Computed values

amorphous InGaZnO4, O atom (bonded to 2 In and 1 Ga; 3.93 Å from the defect) at interstitial H (charge -1; as a hydroxyl; nearest metals Ga at 2.4 Å, In at 2.6 Å, Ga at 2.7 Å, Zn at 2.8 Å and In at 3.3 Å)
functional: r²SCAN
remark: not checked against measurements; a learned potential made the glass; it may ionize in a larger cell; metals trap two of the electrons, and in HSE06 such forms are almost never as stable as charge +1; without the cell's charged background, about 0.2 eV higher per unit of positive charge; with the core hole its sign may differ
initial-state chemical shift of the O 1s binding energy from its mean in the defect-free film: -0.09 eV
defect-induced initial-state shift in the O 1s binding energy of the same atom: -0.51 eV